Calculated properties

1. ScPt2Ga7 [Fmmm], Si atom occupying a Ga lattice site (12-fold site), substitution level 1/21: r2SCAN substitution energy 0.65 eV
2. Sr2PtZn [Amm2], Hg substituting for Zn, 1 in 6: PET-OMat-S (machine-learned potential) substitution energy -0.20 eV
3. CuBSe2 [Pna2_1], Cl atom occupying a Se lattice site (site 1 of 2), substitution level 1/16: MACE-MPA-0+D3(BJ) (machine-learned potential) substitution energy 0.19 eV
4. V2Se [P4/nmm], Br atom occupying a Se lattice site, substitution level 1/8: TM (remark: doubtful: it includes the strain energy of another functional's geometry) substitution energy 0.93 eV
5. ZrTiSe4 [P2/m], As atom occupying a Se lattice site (next to 1 Ti and 2 Zr), substitution level 1/16: PET-OMat-S (machine-learned potential) (remark: doubtful: it includes the strain energy of another functional's geometry) substitution energy 1.75 eV
6. NaLaTl2I6 [R3], Li atom occupying a Na lattice site, substitution level 1/4: r2SCAN substitution energy 0.31 eV
7. A15 Ta3Au, Mg atom occupying an Au lattice site, substitution level 1/8: r2SCAN substitution energy 0.98 eV
8. Nb2Pt3 [C2/m], Au atom occupying a Pt lattice site (next to 8 Nb and 4 Pt), substitution level 1/21: LDA (remark: doubtful: it includes the strain energy of another functional's geometry) substitution energy 0.96 eV